Simulation summary

Within HSE06, a neutral Ca vacancy (6-fold site) in CaPdNi2 (space group R-3m) (36-atom cell, from the pure elements) (remark: doubtful: it includes the strain energy of another functional's geometry) is found to have an E_form of 3.31 eV.
A neutral Zn-on-Cd antisite defect (site 1 of 3) in Cd3ZnSe3Te (space group #6) (relative to the pure elements, supercell of 32 atoms) was studied in PBEsol, where its E_form equals -0.08 eV.
A neutral F interstitial in FrRuF6 (space group R-3m) (24-atom cell, from the pure elements) was studied in r2SCAN+D3(BJ)-ATM, where its E_form equals 0.86 eV.
Within PET-OMat-S (machine-learned potential), a neutral Cu vacancy (next to 4 Ag, 6 Cu and 2 Ni) in NiAgCu6 (space group #6) (relative to the pure elements, supercell of 32 atoms) is found to have an E_form of 0.74 eV.
Within r²SCAN, a neutral Na vacancy in Cs2NaTlF6 (space group Fm-3m) (40-atom cell, from the pure elements) is found to have an E_form of 6.96 eV.
A neutral Pd vacancy in FeCo2PdNi4 (space group #115) (relative to the pure elements, supercell of 32 atoms) was studied in PBEsol, where its E_form equals 2.02 eV.
Within HSE06, a neutral Pt-on-Cu antisite defect (site 4 of 4) in Pt2AuCu9 (space group #123) (relative to the pure elements, supercell of 48 atoms) (remark: doubtful: it includes the strain energy of another functional's geometry) is found to have an E_form of 0.16 eV.
A neutral Sb vacancy in La5Sb3Br (space group #193) (relative to the pure elements, supercell of 36 atoms) was studied in optB88-vdW (remark: doubtful: it includes the strain energy of another functional's geometry), where its E_form equals 4.06 eV.
A neutral Zr-on-Zn antisite defect in Zr4ZnGa (space group #124) (relative to the pure elements, supercell of 24 atoms) was studied in HSE06 (remark: doubtful: it includes the strain energy of another functional's geometry), where its E_form equals 0.99 eV.
Within r2SCAN+D3(BJ), a neutral Al-on-Sc antisite defect in Heusler ScAu2Al (relative to the pure elements, supercell of 32 atoms) is found to have an E_form of 2.06 eV.
Within r²SCAN, a neutral Ga vacancy (11-fold site) in YZnGa5 (space group #123) (relative to the pure elements, supercell of 28 atoms) is found to have an E_form of 0.29 eV.
The neutral Ca self-interstitial in CaPdRhGe2 (space group #119) (relative to the pure elements, supercell of 25 atoms) was studied in PBEsol, where its E_form equals 3.74 eV.
A neutral B vacancy (9-fold site) in TaW2B4 (space group #71) (relative to the pure elements, supercell of 35 atoms) was studied in HSE06 (remark: doubtful: it includes the strain energy of another functional's geometry), where its E_form equals 0.27 eV.
A neutral Cl vacancy in ZrBr2Cl (space group Amm2) (32-atom cell, from the pure elements) was studied in PET-OMat-S (machine-learned potential) (remark: doubtful: it includes the strain energy of another functional's geometry), where its E_form equals 3.76 eV.
Within LDA, a neutral O interstitial in MgCu5Ga2 (space group P4/mmm) (32-atom cell, from the pure elements) (remark: doubtful: it includes the strain energy of another functional's geometry) is found to have an E_form of -2.41 eV.
The neutral Ag self-interstitial in AgSn2InTe4 (space group #10) (relative to the pure elements, supercell of 32 atoms) was studied in r2SCAN+SOC (remark: doubtful: it includes the strain energy of another functional's geometry), where its E_form equals 1.05 eV.
Within r2SCAN+SOC, a neutral Sn vacancy (site 2 of 2) in Sn2Si6C7Ge (space group #8) (relative to the pure elements, supercell of 32 atoms) (remark: doubtful: it includes the strain energy of another functional's geometry) is found to have an E_form of 3.81 eV.
Within HSE06, a neutral Y vacancy in LaYGaAl (space group #216) (relative to the pure elements, supercell of 32 atoms) (remark: doubtful: it includes the strain energy of another functional's geometry) is found to have an E_form of 2.41 eV.
A neutral S interstitial in Pt5S4Se6 (space group P-3m1) (45-atom cell, from the pure elements) was studied in PET-MAD-S 1.6+D3(BJ) (machine-learned potential), where its E_form equals 1.51 eV.
A neutral Hf vacancy (8-fold site) in Hf2Te3 (space group R-3) (30-atom cell, Te-rich) was studied in r²SCAN, where its E_form equals -2.23 eV.
A neutral La-on-Ca antisite in Ca2LaSe3 (space group P-3m1) (24-atom cell, from the pure elements) was studied in PBEsol+D3(BJ) (remark: doubtful: it includes the strain energy of another functional's geometry), where its E_form equals 0.01 eV.
A neutral Ge vacancy in BaZn2AlGe (space group #107) (relative to the pure elements, supercell of 25 atoms) was studied in rev-vdW-DF2 (remark: doubtful: it includes the strain energy of another functional's geometry), where its E_form equals 1.97 eV.
The neutral Mo self-interstitial in HfMoN2 (space group #187) (relative to the pure elements, supercell of 32 atoms) was studied in MACE-MPA-0 (machine-learned potential), where its E_form equals 1.78 eV.
A neutral Ti vacancy in TiNiSi4 (space group C2/m) (36-atom cell, from the pure elements) was studied in PET-OMat-S (machine-learned potential), where its E_form equals 2.71 eV.
A neutral Sc vacancy in ScNi4Au (space group #216) (relative to the pure elements, supercell of 24 atoms) was studied in BEEF-vdW (remark: doubtful: it includes the strain energy of another functional's geometry), where its E_form equals 4.53 eV.
Within r²SCAN, a neutral Ga vacancy (site 2 of 4) in ordered Ga0.7Al0.3 (space group #2) (supercell of 30 atoms, under gallium-rich conditions) is found to have an E_form of -0.09 eV.
A neutral H interstitial in SrPt3Ga2 (space group #191) (relative to the pure elements, supercell of 36 atoms) was studied in r²SCAN, where its E_form equals 0.34 eV.
Within MACE-MPA-0 (machine-learned potential), a neutral Pd vacancy (14-fold site) in Pd5Cu5B2 (space group F-43m) (24-atom cell, from the pure elements) is found to have an E_form of 2.05 eV.
Within SevenNet-0 (machine-learned potential), a neutral Ga-on-Al antisite defect in Ti3Ir2CuGaAl2 (space group #38) (relative to the pure elements, supercell of 27 atoms) is found to have an E_form of 0.29 eV.
A neutral Ta vacancy (site 2 of 2) in Ta2WMoN4 (space group P2/m) (32-atom cell, from the pure elements) was studied in HSE06 (remark: doubtful: it includes the strain energy of another functional's geometry), where its E_form equals 2.48 eV.
Within r²SCAN, a neutral Te vacancy (site 3 of 3) in Cd3SeTe2 (space group #3) (relative to the pure elements, supercell of 24 atoms) is found to have an E_form of 2.70 eV.
Within HSE06, the neutral I self-interstitial in HgTl2SnI4 (space group #12) (relative to the pure elements, supercell of 24 atoms) (remark: doubtful: it includes the strain energy of another functional's geometry) is found to have an E_form of 0.46 eV.